F on O's site in amorphous InGaZnO4 (cooled at 3 K/ps), at an O site originally bonded to Ga at 1.84 Å, Ga at 1.86 Å, In at 2.20 Å by HSE06 (relaxed in HSE06) (remark: a learned potential made the glass; not checked against measurements; one site in one model) -> (+/−) charge transition level below the CBM -0.57 eV